Simulation summary

We ran SevenNet-0 (machine-learned potential) on ReB [Pnma] and found that its lowest optical phonon at the zone centre (negative if imaginary) is 49.83 cm⁻¹.
When tetragonal AlIn₃P₄ [I4̄2m] (-1.6% biaxial strain in the (100) plane) is calculated with r2SCAN, the lowest optical phonon at the zone centre (negative if imaginary) is 76.34 cm⁻¹, the mean electronic relative permittivity is 8.868 and the long-wavelength refractive index (mean over directions) is 2.978.
When Cd3Pt6CoNi2 [C2/m] is calculated with r2SCAN (remark: doubtful: the result may have an error that comes from the set-up or the analysis), the lowest optical phonon at the zone centre (negative if imaginary) is -200.9 cm⁻¹.
We ran PBEsol on monoclinic SnZrCa₂N₄ [P2/m] and found that its lowest optical phonon at the zone centre (negative if imaginary) is 90.32 cm⁻¹.
When CaRu2Sb2 [I4/mmm] is calculated with PET-OMat-S (machine-learned potential), the lowest optical phonon at the zone centre (negative if imaginary) is 95.64 cm⁻¹.
We ran PBEsol on tetragonal Al₃InSb₄ [I4̄2m] (+1% biaxial strain in the (100) plane) and found that its lowest optical phonon at the zone centre (negative if imaginary) is 53.05 cm⁻¹.
We ran PBEsol on orthorhombic AlInSb₂ [C222] and found that its lowest optical phonon at the zone centre (negative if imaginary) is 16.41 cm⁻¹.
We ran SevenNet-l3i5 (machine-learned potential) on BaAgAuF6 [C2] (+4.5% shear strain between [001] and [010]) and found that its lowest optical phonon at the zone centre (negative if imaginary) is 46.44 cm⁻¹.
We ran GFN1-xTB (tight binding) on trigonal Pb₅SnTe₆ [P3̄1m] and found that its lowest optical phonon at the zone centre (negative if imaginary) is 47.52 cm⁻¹.
We ran r2SCAN on In4PAsSb2 [R3m] and found that its lowest optical phonon at the zone centre (negative if imaginary) is 30.03 cm⁻¹.
We ran SG4 on trigonal Ru₂Ni [P3̄m1] and found that its lowest optical phonon at the zone centre (negative if imaginary) is 110.2 cm⁻¹.
When orthorhombic AgRb₂CsF₄ [Imm2] is calculated with r2SCAN, the lowest optical phonon at the zone centre (negative if imaginary) is 31.09 cm⁻¹, the mean electronic relative permittivity is 2.370 and the long-wavelength refractive index (mean over directions) is 1.539.